Computed values

Crystal & Symmetry & Method & Remark & Net moment [μB per atom] \\
\hline
PbPtO2 & Imma & HSE06 & - & 0.00 \\
K2TlAsS3 & Cm & r²SCAN+rVV10 & - & 0.00 \\
Ta4NiBe & P4/mcc & r2SCAN & - & 0.00 \\
KHoTi2O6 & Pmc21 & PBEsol & 4f moments left out & 0.00 \\
NaNdTi2O6 & Pmn21 & r2SCAN & 4f moments left out & 0.00 \\
BaSi2O5 & Pnma & r2SCAN & - & 0.00 \\
tantalum oxide phosphate (TaO(PO4)) & C2/c & PBEsol & - & 0.00 \\
LiN & Immm & r²SCAN+rVV10 & the magnetic order is undecided & 0.12 \\